DFT results

Q: What does PET-OMat-S (machine-learned potential) give for Ba<sub>2</sub>CrSbO<sub>6</sub> (space group C2/m, No. 12) (on the lattice of Sr2CrSbO6) (remark: without LO-TO splitting)?
A: The maximum zone-center phonon frequency (no LO-TO splitting) is 784 cm^-1.

Task: estimate the PBEsol result for Ba<sub>2</sub>As<sub>2</sub>O<sub>7</sub> (space group Imma, No. 74).
Answer: E<sub>f</sub> -1.85 eV atom⁻¹

Task: estimate the HSE06 result for MgZrCo (space group Cmcm, No. 63) (at 6 GPa).
Answer: mean density of states in a window of roughly ±0.2 eV centred on E<sub>F</sub> 0.474 states/eV per atom

Task: estimate the HISS+SOC result for ordered Mg<sub>0.75</sub>Zn<sub>0.25</sub>Se (space group R-3m, No. 166).
Answer: calculated E<sub>gap</sub> 2.06 eV

Q: What does r2SCAN give for SrB2C2 (space group P4/mbm)?
A: The theoretical density is 3.716 g/cm3, the nearest-neighbor distance averaged over all atoms is 1.809 Å, the a-axis lattice constant is 5.391 Å, the length of lattice vector c is 4.098 Å and the mean distance between the strontium site and the 16 closest atoms is 2.903 Å.

Q: What does PBEsol give for Mg<sub>2</sub>SiO<sub>4</sub> (space group Fd-3m, No. 227) (+2% biaxial strain in the (110) plane)?
A: The elastic strain energy is 8.774 meV atom⁻¹ and the direction-averaged in-plane stress σ<sub>ip</sub> (positive for tension) is 7.264 GPa.

Q: What does PET-OMat-S (machine-learned potential) give for Y4RuZn3 (space group P4/mmm)?
A: The softest optical mode frequency at q = 0 (negative if unstable) is 52.00 cm^-1.

Q: What does HSE06+D3 give for MoCl6 (space group P-31m) (at 1.5 GPa)?
A: The cell volume per atom is 23.8 Å³/atom.